DFT results

crystal & system & theory & shortest Ru–P bond length, q = +1 [Å] & displacement of Ru from the lattice site in charge state +1 [Å] & shortest Ru–P bond length, q = 0 [Å] & displacement of Ru from the lattice site in charge state 0 [Å] \\
\hline
ZB InP & $\mathrm{Ru_{In}}$ & r2SCAN+rVV10 & 2.29 & 0.04 & 2.29 & 0.04 \\